Ba2PbSnSe3S (Pm) by HSE06 -> Debye temperature from elastic wave velocities 169.9 K
AgCu2Sn (I-4m2, tetragonal) by PBEsol (remark: without LO-TO splitting) -> highest Γ-point phonon frequency 183 1/cm
InGaS2 (I4/mcm, tetragonal) by LDA (remark: without LO-TO splitting) -> highest Γ-point phonon frequency 383 1/cm
Mg2GeTe4 (I-42m, tetragonal) by PBEsol -> wavenumber of the lowest-lying optical phonon at the Brillouin zone centre (negative if imaginary) 43.06 1/cm
CdMg3S3Se (Pmm2, orthorhombic) by PBEsol -> compression modulus 56 GPa
Mo3Ag (Pm-3n, cubic) by PBEsol -> wavenumber of the lowest-lying optical phonon at the Brillouin zone centre (negative if imaginary) 104.5 1/cm
AgAsSe (Pnma, orthorhombic) by optB86b-vdW (remark: doubtful: it includes the strain energy of another functional's geometry) -> E_f 0.0 eV atom⁻¹
LaInSi2 (P-3m1), -1.5% biaxial strain in the (11-20) plane by AM05 -> theoretical band gap Eg 0.0 eV